Relaxed structures from a DFT study of S on C's site at the quadruple Shockley stacking fault (4,4) on (0001) in SiC (P63mc); 4H polytype

They can include metastable forms, forms that only their symmetry keeps from distorting, and reference structures, such as a clean host or a free molecule. Many lattices were held, and may come from another functional. Learned potentials proposed many of the starting structures, and made any amorphous part.

A periodic cell with the fault and a point defect at one site (143 C, 1 S and 144 Si atoms), relaxed in r2SCAN:
288
Lattice="9.2277 -5.3276 0 0 10.6552 0 0 0 30.1986" pbc="T T T"
Si 7.667 -2.652 0.013
Si 6.161 -0.001 0.009
Si 9.206 0.018 0.014
Si 7.717 2.674 0.015
Si 3.079 5.336 0.009
Si 6.174 5.346 0.015
Si 9.225 5.326 0.009
Si 1.537 7.966 0.013
Si 4.618 7.964 0.014
Si 3.075 -0.292 0.106
Si 1.284 2.81 0.106
Si 4.879 2.817 0.104
C 7.685 -2.663 1.908
C 0.002 0.001 1.906
C 3.076 -0.021 1.932
C 6.15 0.001 1.906
C 9.225 0.004 1.909
C 1.52 2.675 1.932
C 4.634 2.675 1.93
C 7.696 2.664 1.909
C 3.076 5.326 1.906
C 6.155 5.333 1.909
C 1.536 7.987 1.908
C 4.616 7.987 1.909
Si 6.152 -3.551 2.546
Si 7.691 -0.888 2.539
Si 3.077 1.777 2.532
Si 7.69 4.44 2.539
Si 0.001 7.104 2.546
Si 3.076 7.104 2.539
Si 9.208 -3.559 2.555
Si 4.631 -0.901 2.556
Si 6.172 1.769 2.556
Si 1.535 4.461 2.557
Si 4.618 4.461 2.556
Si 1.522 9.754 2.556
C 6.152 -3.552 4.427
C 9.224 -3.553 4.428
C 4.617 -0.89 4.429
C 7.69 -0.888 4.421
C 3.076 1.776 4.411
C 6.156 1.774 4.428
C 1.538 4.444 4.429
C 4.615 4.444 4.428
C 7.69 4.44 4.421
C 0 7.103 4.427
C 3.076 7.104 4.421
C 1.535 9.765 4.428
Si 6.155 -1.778 5.065
Si 9.226 -1.775 5.062
Si 1.536 0.887 5.059
Si 4.615 0.887 5.06
Si 7.693 0.885 5.065
Si 3.076 3.554 5.06
Si 6.154 3.553 5.061
Si 9.224 3.55 5.065
Si 1.538 6.219 5.065
Si 4.613 6.219 5.065
Si 7.687 6.213 5.065
Si 3.076 8.877 5.062
C 3.075 -1.777 6.945
C 6.153 -1.776 6.948
C 1.538 0.888 6.943
C 4.613 0.888 6.944
C 7.69 0.886 6.948
C -0.001 3.551 6.945
C 3.076 3.55 6.944
C 6.152 3.551 6.945
C 9.226 3.551 6.948
C 1.538 6.217 6.948
C 4.613 6.216 6.948
C 7.689 6.214 6.948
Si 1.538 -0.888 7.576
Si 4.613 -0.888 7.576
Si 7.69 -0.888 7.579
Si 0 1.775 7.576
Si 3.075 1.775 7.576
Si 6.152 1.775 7.576
Si 1.538 4.439 7.576
Si 4.614 4.44 7.576
Si 7.689 4.439 7.579
Si -0.001 7.103 7.579
Si 3.076 7.104 7.579
Si 6.151 7.103 7.579
C 1.538 -0.888 9.455
C 4.613 -0.889 9.454
C 7.69 -0.889 9.456
C 0 1.775 9.455
C 3.075 1.775 9.454
C 6.151 1.775 9.455
C 1.537 4.439 9.454
C 4.613 4.439 9.455
C 7.688 4.438 9.456
C -0.001 7.103 9.456
C 3.075 7.104 9.456
C 6.151 7.102 9.456
Si 4.614 -2.664 10.087
Si 7.688 -2.666 10.087
Si 3.076 -0.001 10.086
Si 6.15 -0.002 10.086
Si 1.538 2.663 10.086
Si 4.612 2.662 10.086
Si 7.689 2.663 10.086
Si 0 5.327 10.087
Si 3.074 5.327 10.086
Si 6.151 5.327 10.086
Si 9.226 5.326 10.086
Si 1.536 7.991 10.087
C 7.688 -2.666 11.966
C 3.074 -0.002 11.966
C 6.15 -0.002 11.966
C 9.226 -0.002 11.967
C 1.536 2.662 11.966
C 4.612 2.662 11.965
C 7.687 2.662 11.967
C 3.074 5.326 11.966
C 6.149 5.326 11.967
C 9.226 5.326 11.966
C 1.536 7.991 11.966
C 4.612 7.99 11.967
Si 6.151 -1.777 12.594
Si 9.225 -1.778 12.596
Si 1.535 0.886 12.596
Si 4.612 0.887 12.593
Si 7.687 0.886 12.596
Si 6.148 3.549 12.596
Si 3.074 3.551 12.593
Si 9.226 3.551 12.594
Si 1.536 6.215 12.594
Si 4.611 6.213 12.596
Si 7.688 6.214 12.594
Si 3.073 8.877 12.596
C 6.149 -1.778 14.475
C 9.225 -1.778 14.477
C 1.535 0.886 14.477
C 4.611 0.886 14.475
C 7.687 0.886 14.477
C 3.073 3.55 14.475
C 6.148 3.55 14.477
C 9.225 3.55 14.475
C 1.535 6.214 14.475
C 4.611 6.214 14.477
C 7.687 6.213 14.475
C 3.073 8.878 14.477
Si 9.224 -3.554 15.109
Si 4.611 -0.89 15.109
Si 7.686 -0.89 15.109
Si 3.073 1.774 15.109
Si 6.148 1.773 15.109
Si 9.224 1.774 15.109
Si 1.535 4.438 15.109
Si 4.61 4.437 15.109
Si 7.686 4.437 15.109
Si 3.072 7.101 15.109
Si 6.148 7.101 15.109
Si 1.534 9.765 15.109
C 9.222 -3.555 16.997
C 4.609 -0.891 16.996
C 7.684 -0.891 16.997
C 3.071 1.773 16.997
C 6.146 1.772 16.997
C 9.223 1.773 16.996
C 1.533 4.437 16.996
C 4.608 4.436 16.997
C 7.685 4.437 16.996
C 3.07 7.1 16.997
C 6.147 7.101 16.996
C 1.532 9.764 16.997
Si 6.146 -1.779 17.623
Si 9.224 -1.778 17.623
Si 1.534 0.886 17.623
Si 4.608 0.884 17.623
Si 7.686 0.886 17.622
Si 3.07 3.548 17.623
Si 6.148 3.55 17.623
Si 9.222 3.548 17.623
Si 1.532 6.212 17.623
Si 4.61 6.213 17.622
Si 7.684 6.212 17.623
Si 3.072 8.877 17.623
C 6.147 -1.778 19.507
C 9.224 -1.777 19.505
C 1.535 0.886 19.506
C 4.61 0.886 19.508
C 7.686 0.887 19.505
C 3.072 3.55 19.508
C 9.224 3.55 19.507
C 6.149 3.55 19.506
C 1.534 6.213 19.507
C 4.611 6.213 19.505
C 7.686 6.214 19.507
C 3.073 8.877 19.506
Si 7.689 -2.663 20.131
Si 0 0 20.131
Si 3.07 -0.004 20.128
Si 6.152 0 20.131
Si 9.22 -0.003 20.127
Si 1.531 2.66 20.128
Si 4.614 2.664 20.131
Si 7.684 2.661 20.127
Si 3.076 5.328 20.132
Si 6.146 5.324 20.128
Si 1.538 7.991 20.131
Si 4.608 7.987 20.127
C 7.686 -2.663 22.017
C 3.074 -0.002 22.02
C 6.15 -0.001 22.018
C 9.223 0 22.018
C 1.535 2.663 22.02
C 4.613 2.663 22.019
C 7.689 2.664 22.018
C 3.074 5.327 22.019
C 6.152 5.327 22.018
C 9.226 5.327 22.018
C 1.536 7.988 22.017
C 4.611 7.988 22.018
Si 6.154 -3.55 22.637
Si 9.219 -3.553 22.627
Si 4.616 -0.891 22.634
Si 7.685 -0.891 22.633
Si 3.078 1.777 22.631
Si 6.151 1.775 22.627
Si 1.536 4.444 22.634
Si 4.612 4.439 22.627
Si 7.692 4.441 22.64
Si 0.002 7.105 22.637
Si 3.071 7.101 22.633
Si 1.532 9.76 22.627
C 6.152 -3.551 24.53
C 9.221 -3.548 24.525
C 4.615 -0.896 24.526
C 7.691 -0.887 24.532
C 3.075 1.776 24.537
C 6.161 1.78 24.525
C 1.531 4.445 24.526
C 4.622 4.446 24.525
C 7.69 4.44 24.533
C 0 7.104 24.53
C 3.077 7.104 24.532
C 1.538 9.76 24.525
Si 6.154 -1.78 25.148
Si 1.52 0.878 25.119
Si 4.635 0.875 25.11
Si 9.224 3.548 25.148
Si 3.075 3.576 25.11
Si 1.535 6.22 25.148
Si 7.684 6.215 25.148
Si 3.079 -1.777 25.154
Si 7.698 0.889 25.155
Si 0.001 3.555 25.154
Si 6.158 3.555 25.154
Si 4.619 6.222 25.155
C 1.521 0.878 27.03
C 4.641 0.878 27.026
C 3.081 3.58 27.026
C 7.691 -4.436 27.054
C 3.08 -1.776 27.061
C 6.156 -1.776 27.054
C 7.697 0.891 27.057
C 0.002 3.556 27.061
C 6.159 3.556 27.061
C 1.54 6.22 27.054
C 4.62 6.22 27.057
C 0.004 8.879 27.054
Si 3.081 1.779 27.354
Si 6.157 -3.549 27.674
Si 9.217 -3.547 27.67
Si 4.622 -0.898 27.668
Si 7.685 -0.881 27.681
Si 6.168 1.781 27.67
Si 7.703 4.448 27.68
Si 1.533 4.452 27.668
Si 4.627 4.452 27.67
Si 0.005 7.107 27.674
Si 3.079 7.096 27.681
Si 1.537 9.756 27.67
C 9.195 -3.556 29.569
C 6.154 -3.55 29.571
C 4.637 -0.913 29.569
C 7.687 -0.883 29.575
S 3.082 1.779 29.558
C 6.192 1.771 29.568
C 7.697 4.444 29.575
C 1.528 4.473 29.569
C 4.629 4.477 29.568
C 0.003 7.105 29.571
C 3.078 7.099 29.575
C 1.518 9.741 29.569

A periodic cell with the fault and a point defect at one site (143 C, 1 S and 144 Si atoms), relaxed in r2SCAN:
288
Lattice="9.2277 -5.3276 0 0 10.6552 0 0 0 30.1986" pbc="T T T"
Si 4.616 -2.664 0.003
Si 6.155 0.002 0
Si 4.615 2.665 0.001
Si 0.001 5.33 0.003
Si 3.079 5.33 0
C 4.623 -2.667 1.899
C 7.67 -2.637 1.896
C 3.112 0.007 1.895
C 6.152 0 1.899
C 7.678 2.629 1.895
C 1.562 2.692 1.895
C 4.606 2.659 1.899
C 0.002 5.338 1.899
C 3.076 5.328 1.899
C 6.116 5.335 1.895
S 9.223 5.325 1.915
C 1.551 7.961 1.896
Si 6.147 -3.549 2.541
Si 4.642 -0.9 2.54
Si 7.69 -0.856 2.54
Si 3.082 1.779 2.541
Si 6.129 1.76 2.541
Si 4.588 4.428 2.541
Si 1.541 4.47 2.54
Si 0 7.098 2.541
Si 3.104 7.088 2.54
Si 1.8 -1.035 2.64
Si 0.003 2.077 2.64
Si 7.416 4.282 2.646
C 6.154 -3.551 4.42
C 4.622 -0.889 4.421
C 7.688 -0.881 4.421
C 3.077 1.777 4.42
C 6.147 1.77 4.422
C 1.541 4.447 4.422
C 4.606 4.438 4.422
C 0.001 7.105 4.42
C 3.082 7.099 4.421
C 1.551 -0.895 4.451
C 0 1.79 4.451
C 7.678 4.433 4.454
Si 7.685 -4.434 5.07
Si 3.102 -1.79 5.073
Si 6.159 -1.769 5.065
Si 1.545 0.892 5.067
Si 4.619 0.883 5.065
Si 7.683 0.889 5.062
Si 6.125 3.537 5.073
Si 0 3.581 5.073
Si 3.074 3.559 5.065
Si 1.548 6.219 5.065
Si 4.611 6.209 5.062
Si 0.002 8.873 5.07
C 7.692 -4.438 6.948
C 6.157 -1.775 6.948
C 1.54 0.889 6.945
C 4.614 0.888 6.949
C 7.691 0.892 6.947
C 3.076 3.552 6.949
C 1.541 6.219 6.948
C 4.618 6.215 6.947
C 0.003 8.88 6.948
C 3.084 -1.778 6.952
C 6.148 3.549 6.953
C 0.002 3.56 6.952
Si 6.153 -3.55 7.581
Si 1.542 -0.888 7.579
Si 4.619 -0.887 7.583
Si 7.691 -0.883 7.582
Si 0.003 1.779 7.579
Si 3.078 1.777 7.582
Si 6.152 1.775 7.582
Si 1.541 4.444 7.583
Si 4.613 4.441 7.582
Si 7.689 4.439 7.579
Si 0.002 7.104 7.581
Si 3.081 7.102 7.582
C 6.153 -3.551 9.458
C 1.54 -0.887 9.456
C 4.616 -0.887 9.459
C 7.691 -0.886 9.459
C 0.002 1.778 9.456
C 3.077 1.776 9.458
C 6.153 1.776 9.459
C 1.539 4.442 9.459
C 4.614 4.44 9.46
C 7.69 4.44 9.456
C 0.001 7.104 9.458
C 3.078 7.104 9.459
Si 4.616 -2.663 10.09
Si 7.69 -2.663 10.089
Si 0 0 10.088
Si 3.078 0.001 10.089
Si 6.152 0 10.092
Si 1.54 2.666 10.089
Si 4.614 2.664 10.091
Si 7.691 2.665 10.089
Si 0.002 5.329 10.09
Si 3.076 5.328 10.092
Si 6.153 5.329 10.089
Si 1.538 7.991 10.089
C 4.614 -2.664 11.97
C 7.69 -2.664 11.969
C 0 0 11.968
C 3.076 0 11.969
C 6.152 0 11.971
C 1.538 2.664 11.969
C 4.614 2.664 11.97
C 7.69 2.664 11.969
C 0 5.328 11.97
C 3.076 5.328 11.971
C 6.152 5.327 11.969
C 1.538 7.992 11.969
Si 7.69 -4.439 12.595
Si 3.075 -1.776 12.597
Si 6.152 -1.776 12.597
Si 9.227 -1.776 12.598
Si 1.537 0.888 12.597
Si 4.614 0.888 12.597
Si 7.689 0.888 12.598
Si 3.076 3.552 12.597
Si 6.151 3.551 12.597
Si 1.538 6.216 12.597
Si 4.613 6.215 12.598
Si 0 8.88 12.595
C 6.15 -1.777 14.479
C 9.226 -1.776 14.479
C 1.537 0.887 14.479
C 4.612 0.887 14.479
C 7.689 0.888 14.479
C 3.074 3.551 14.479
C 6.151 3.551 14.479
C 9.226 3.551 14.478
C 1.536 6.215 14.479
C 4.613 6.215 14.479
C 7.689 6.215 14.478
C 3.075 8.879 14.479
Si 9.226 -3.552 15.11
Si 4.612 -0.889 15.111
Si 7.689 -0.889 15.11
Si 3.074 1.775 15.111
Si 6.15 1.775 15.11
Si 9.226 1.775 15.111
Si 1.536 4.439 15.111
Si 4.613 4.439 15.11
Si 7.688 4.439 15.111
Si 3.075 7.103 15.11
Si 6.15 7.102 15.111
Si 1.537 9.767 15.11
C 9.225 -3.553 16.999
C 4.611 -0.89 17
C 7.687 -0.889 17
C 3.073 1.774 17.001
C 6.149 1.775 16.999
C 9.225 1.774 17
C 1.535 4.438 17
C 4.611 4.438 16.999
C 7.687 4.438 17
C 3.073 7.102 16.999
C 6.149 7.102 17
C 1.535 9.766 16.999
Si 6.15 -1.777 17.625
Si 9.225 -1.778 17.624
Si 1.535 0.886 17.624
Si 4.612 0.887 17.625
Si 7.687 0.886 17.624
Si 3.074 3.551 17.625
Si 6.149 3.55 17.624
Si 9.226 3.551 17.625
Si 1.536 6.214 17.625
Si 4.611 6.214 17.624
Si 7.688 6.214 17.625
Si 3.073 8.878 17.624
C 6.151 -1.777 19.509
C 9.226 -1.777 19.51
C 1.536 0.887 19.51
C 4.613 0.887 19.509
C 7.688 0.887 19.51
C 3.075 3.551 19.509
C 6.15 3.551 19.51
C 9.227 3.551 19.509
C 1.537 6.215 19.509
C 4.612 6.215 19.509
C 7.689 6.215 19.509
C 3.074 8.878 19.51
Si 4.613 -2.664 20.133
Si 7.687 -2.665 20.132
Si 3.076 0 20.133
Si 6.15 -0.001 20.131
Si 1.538 2.664 20.133
Si 4.612 2.662 20.132
Si 7.69 2.663 20.133
Si 0 5.327 20.133
Si 3.074 5.326 20.131
Si 6.151 5.327 20.133
Si 9.226 5.326 20.132
Si 1.536 7.99 20.132
C 4.613 -2.664 22.02
C 7.688 -2.664 22.021
C 3.075 0 22.02
C 6.151 0 22.021
C 1.537 2.664 22.02
C 4.613 2.663 22.021
C 7.689 2.663 22.02
C -0.001 5.327 22.02
C 3.075 5.327 22.021
C 6.151 5.327 22.02
C 9.227 5.327 22.022
C 1.537 7.99 22.021
Si 1.539 -0.888 22.64
Si 4.613 -0.889 22.637
Si 7.69 -0.887 22.64
Si 0 1.777 22.639
Si 3.075 1.775 22.636
Si 6.152 1.776 22.64
Si 9.226 1.774 22.636
Si 1.537 4.439 22.637
Si 4.614 4.44 22.64
Si 7.687 4.438 22.636
Si 3.076 7.103 22.64
Si 6.149 7.103 22.636
C 6.15 -3.551 24.53
C 1.54 -0.888 24.532
C 4.616 -0.887 24.53
C 7.689 -0.886 24.532
C 0 1.778 24.531
C 3.077 1.777 24.53
C 6.151 1.775 24.532
C 1.539 4.442 24.53
C 4.613 4.44 24.532
C 7.689 4.439 24.531
C 0 7.102 24.53
C 3.077 7.103 24.531
Si 7.689 -4.438 25.147
Si 3.082 -1.778 25.147
Si 1.54 0.89 25.146
Si 0.001 3.558 25.146
Si 6.149 3.55 25.147
Si 0.001 8.878 25.147
Si 6.153 -1.775 25.154
Si 4.614 0.888 25.154
Si 7.69 0.889 25.153
Si 3.076 3.553 25.154
Si 1.539 6.217 25.154
Si 4.615 6.215 25.153
C 7.691 -4.436 27.048
C 3.09 -1.779 27.046
C 1.543 0.891 27.048
C 6.147 3.549 27.048
C 0.005 3.566 27.046
C 0.004 8.879 27.048
C 6.158 -1.774 27.055
C 4.616 0.889 27.055
C 7.692 0.892 27.056
C 3.077 3.554 27.055
C 1.542 6.22 27.055
C 4.619 6.216 27.056
Si 1.554 -0.895 27.636
Si 0.002 1.794 27.636
Si 7.681 4.435 27.636
Si 6.154 -3.549 27.669
Si 4.623 -0.886 27.672
Si 7.691 -0.883 27.672
Si 3.08 1.779 27.668
Si 6.152 1.774 27.673
Si 1.544 4.446 27.672
Si 4.612 4.44 27.673
Si 0.004 7.104 27.669
Si 3.081 7.102 27.672
C 1.561 -0.898 29.541
C 0.003 1.801 29.541
C 7.673 4.43 29.542
C 6.155 -3.551 29.569
C 4.618 -0.889 29.568
C 7.694 -0.884 29.568
C 3.076 1.776 29.568
C 6.151 1.777 29.568
C 1.539 4.444 29.568
C 4.614 4.439 29.568
C 0.002 7.107 29.569
C 3.081 7.105 29.568
Si 0.004 0.003 29.915
Si 7.685 -2.653 30.19
Si 3.089 0.003 30.191
Si 1.547 2.674 30.191
Si 7.686 2.653 30.192
Si 6.14 5.33 30.192
Si 1.545 7.982 30.19

A periodic cell with the fault and a point defect at one site (143 C, 1 S and 144 Si atoms), relaxed in r2SCAN:
288
Lattice="9.2277 -5.3276 0 0 10.6552 0 0 0 30.1986" pbc="T T T"
S 0 0 1.829
C 4.617 -2.665 1.903
C 7.672 -2.638 1.911
C 3.108 0.003 1.911
C 6.152 0 1.895
C 7.677 2.635 1.911
C 1.557 2.69 1.911
C 4.611 2.662 1.903
C 0 5.331 1.903
C 3.076 5.328 1.895
C 6.121 5.331 1.911
C 1.551 7.963 1.911
Si 6.145 -3.547 2.538
Si 4.643 -0.895 2.529
Si 7.682 -0.859 2.529
Si 3.083 1.78 2.538
Si 6.132 1.755 2.529
Si 4.586 4.433 2.529
Si 1.546 4.468 2.529
Si 0 7.096 2.538
Si 3.097 7.083 2.529
Si 1.732 -1 2.612
Si 0 2 2.612
Si 7.496 4.328 2.612
C 6.151 -3.551 4.425
C 4.62 -0.891 4.423
C 7.69 -0.881 4.423
C 3.078 1.777 4.425
C 6.146 1.773 4.423
C 1.538 4.447 4.423
C 4.608 4.437 4.423
C 0.001 7.102 4.425
C 3.082 7.1 4.423
C 1.555 -0.897 4.451
C 0 1.795 4.451
C 7.674 4.43 4.451
Si 7.679 -4.433 5.064
Si 3.1 -1.789 5.081
Si 6.156 -1.774 5.061
Si 1.55 0.895 5.064
Si 4.614 0.884 5.06
Si 7.686 0.891 5.06
Si 6.128 3.538 5.081
Si 0 3.58 5.081
Si 3.072 3.554 5.061
Si 1.543 6.218 5.06
Si 4.615 6.211 5.061
Si 0 8.866 5.063
C 7.691 -4.44 6.948
C 6.155 -1.775 6.95
C 1.538 0.888 6.948
C 4.613 0.886 6.949
C 7.689 0.89 6.949
C 3.074 3.552 6.95
C 1.54 6.218 6.949
C 4.616 6.213 6.95
C 0.001 8.88 6.947
C 3.082 -1.779 6.96
C 6.146 3.548 6.96
C 0 3.559 6.96
Si 6.152 -3.551 7.577
Si 1.54 -0.888 7.578
Si 4.619 -0.888 7.582
Si 7.688 -0.884 7.582
Si 0.001 1.778 7.578
Si 3.077 1.776 7.577
Si 6.15 1.772 7.582
Si 1.54 4.444 7.582
Si 4.61 4.44 7.582
Si 7.689 4.439 7.578
Si 0.001 7.103 7.577
Si 3.079 7.1 7.582
C 6.152 -3.552 9.457
C 1.538 -0.888 9.457
C 4.615 -0.888 9.461
C 7.689 -0.887 9.461
C 0 1.776 9.457
C 3.076 1.776 9.457
C 6.151 1.775 9.461
C 1.539 4.441 9.46
C 4.613 4.44 9.461
C 7.69 4.44 9.457
C 0 7.104 9.457
C 3.077 7.102 9.46
Si 4.615 -2.664 10.089
Si 7.69 -2.663 10.088
Si 0 0 10.087
Si 3.076 0 10.088
Si 6.152 0 10.091
Si 1.538 2.664 10.088
Si 4.613 2.663 10.089
Si 7.69 2.663 10.088
Si 0 5.328 10.089
Si 3.076 5.328 10.091
Si 6.152 5.327 10.088
Si 1.538 7.991 10.088
C 4.614 -2.664 11.969
C 7.69 -2.664 11.968
C 0 0 11.967
C 3.076 0 11.968
C 6.152 0 11.97
C 1.538 2.664 11.968
C 4.613 2.663 11.969
C 7.69 2.664 11.968
C 0 5.328 11.969
C 3.076 5.327 11.97
C 6.152 5.327 11.968
C 1.538 7.991 11.968
Si 7.69 -4.44 12.597
Si 3.076 -1.776 12.597
Si 6.152 -1.776 12.598
Si 1.538 0.888 12.597
Si 4.613 0.888 12.598
Si 7.69 0.888 12.598
Si 0 3.552 12.597
Si 3.075 3.551 12.598
Si 6.151 3.551 12.597
Si 1.538 6.216 12.598
Si 4.614 6.215 12.598
Si 0 8.879 12.597
C 7.69 -4.44 14.476
C 3.076 -1.776 14.476
C 6.152 -1.776 14.477
C 1.538 0.888 14.476
C 4.613 0.888 14.477
C 7.69 0.888 14.477
C 0 3.551 14.476
C 3.076 3.551 14.477
C 6.152 3.551 14.476
C 1.538 6.216 14.477
C 4.614 6.215 14.477
C 0 8.879 14.476
Si 6.152 -3.552 15.111
Si 1.538 -0.888 15.11
Si 4.614 -0.888 15.11
Si 7.69 -0.888 15.11
Si 0 1.776 15.11
Si 3.076 1.776 15.111
Si 6.152 1.776 15.11
Si 1.538 4.439 15.11
Si 4.614 4.439 15.11
Si 7.69 4.439 15.11
Si 0 7.103 15.111
Si 3.076 7.103 15.11
C 6.152 -3.552 16.996
C 1.538 -0.888 16.995
C 4.614 -0.888 16.996
C 7.69 -0.888 16.996
C 0 1.776 16.995
C 3.076 1.776 16.996
C 6.152 1.776 16.996
C 1.538 4.44 16.996
C 4.614 4.44 16.996
C 7.69 4.44 16.995
C 0 7.104 16.996
C 3.076 7.104 16.996
Si 7.69 -4.44 17.624
Si 3.076 -1.775 17.623
Si 6.152 -1.776 17.624
Si 1.538 0.888 17.624
Si 4.614 0.888 17.624
Si 7.69 0.888 17.624
Si 0 3.551 17.623
Si 3.076 3.552 17.624
Si 6.152 3.552 17.623
Si 1.538 6.215 17.624
Si 4.614 6.216 17.624
Si 0 8.88 17.624
C 7.69 -4.439 19.504
C 3.075 -1.775 19.502
C 6.151 -1.775 19.504
C 1.538 0.888 19.504
C 4.615 0.889 19.504
C 7.69 0.888 19.504
C 0 3.551 19.502
C 3.077 3.552 19.504
C 6.153 3.553 19.502
C 1.538 6.215 19.504
C 4.614 6.216 19.504
C 0 8.88 19.504
Si 4.612 -2.662 20.132
Si 7.69 -2.663 20.133
Si 0 0 20.133
Si 3.077 0.001 20.133
Si 6.152 0 20.134
Si 1.539 2.664 20.133
Si 4.616 2.665 20.132
Si 7.69 2.664 20.133
Si 0 5.326 20.132
Si 3.076 5.328 20.134
Si 6.152 5.328 20.133
Si 1.538 7.991 20.133
C 4.61 -2.661 22.011
C 7.689 -2.663 22.013
C 0.001 0.001 22.013
C 3.077 0.002 22.013
C 6.152 0.001 22.015
C 1.54 2.665 22.013
C 4.619 2.667 22.011
C 7.691 2.664 22.013
C 0.001 5.324 22.011
C 3.077 5.328 22.015
C 6.152 5.329 22.013
C 1.538 7.991 22.013
Si 6.147 -3.548 22.636
Si 1.539 -0.888 22.642
Si 4.614 -0.886 22.644
Si 7.69 -0.888 22.644
Si 0.001 1.777 22.642
Si 3.082 1.78 22.636
Si 6.154 1.777 22.644
Si 1.539 4.439 22.644
Si 4.615 4.441 22.644
Si 7.69 4.44 22.642
Si 0.001 7.098 22.636
Si 3.075 7.104 22.644
C 6.144 -3.546 24.511
C 1.54 -0.888 24.52
C 4.614 -0.885 24.527
C 7.689 -0.889 24.527
C 0.001 1.778 24.52
C 3.086 1.782 24.511
C 6.154 1.776 24.527
C 1.54 4.439 24.527
C 4.615 4.442 24.527
C 7.69 4.44 24.52
C 0.001 7.094 24.511
C 3.075 7.104 24.527
Si 7.68 -4.433 25.142
Si 1.549 0.895 25.142
Si 0.001 8.868 25.142
Si 3.076 -1.775 25.163
Si 6.151 -1.776 25.158
Si 4.615 0.891 25.158
Si 7.692 0.887 25.158
Si 0.001 3.552 25.163
Si 3.079 3.552 25.158
Si 6.153 3.553 25.163
Si 1.537 6.215 25.158
Si 4.614 6.218 25.158
C 7.655 -4.418 27.009
C 3.069 -1.771 27.046
C 1.575 0.909 27.009
C 0.001 3.544 27.046
C 6.161 3.557 27.046
C 0.001 8.838 27.009
C 6.148 -1.773 27.056
C 4.619 0.891 27.056
C 7.69 0.884 27.056
C 3.081 3.555 27.056
C 1.539 6.211 27.056
C 4.61 6.218 27.056
Si 6.15 -3.549 27.663
Si 1.483 -0.855 27.661
Si 4.604 -0.888 27.668
Si 7.696 -0.896 27.668
Si 0.001 1.712 27.661
Si 3.08 1.778 27.664
Si 6.157 1.786 27.668
Si 1.533 4.432 27.668
Si 4.625 4.44 27.668
Si 7.747 4.473 27.662
Si 0.001 7.101 27.663
Si 3.072 7.114 27.668
Si 0.001 0.001 29.49
C 6.159 -3.555 29.578
C 1.603 -0.925 29.565
C 4.621 -0.891 29.57
C 7.689 -0.88 29.57
C 3.07 1.773 29.578
C 6.146 1.772 29.57
C 0.001 1.85 29.565
C 1.54 4.448 29.57
C 4.608 4.437 29.57
C 7.626 4.403 29.565
C 0.001 7.111 29.578
C 3.083 7.099 29.57
Si 4.616 -2.664 30.19
Si 7.697 -2.651 30.188
Si 3.083 -0.012 30.188
Si 6.152 0.001 30.179
Si 1.532 2.677 30.188
Si 4.613 2.663 30.189
Si 7.677 2.664 30.188
Si 0 5.329 30.19
Si 3.077 5.328 30.179
Si 6.145 5.316 30.188
Si 1.552 7.992 30.188
